Computed values

1. O-vacancy center plus extra F in the near-interface region of the Si4O5N2/Si(001) structure, z = 0.6 Å into Si, with z = 0 at interface 2: r²SCAN (remark: one site in one model; a nearby site is lower; a lower state of another sort isn't counted; not checked against measurements) binding energy E_b (> 0 if bound) with respect to the F interstitial 5.3 Å deep in Si, for E_F at the Si VBM 1.37 eV, F binding energy referenced to an interstitial site 5.3 Å inside the Si (Fermi level at the center of the Si bandgap, positive if favorable) 1.51 eV, energy cost of moving the bound F to an interstitial site 5.3 Å into the Si when the Fermi level lies at the Si conduction band minimum (CBM) 1.79 eV